Simulation summary

optPBE-vdW gives W3Pb (Pm-3n) a V/N of 17.8 Å³/atom. SCAN predicts that ordered Zr0.5Ti0.5Te (P-6m2) (periodic 1/1 multilayer) has a V/N of 22.4 Å³/atom. r²SCAN gives Cd2ZnHgS4 (Pc) (2 + 2 superlattice) a V/N of 24.0 Å³/atom. MACE-MPA-0 (machine-learned potential) gives MgTaAu2 (P4/mmm) a V/N of 17.5 Å³/atom.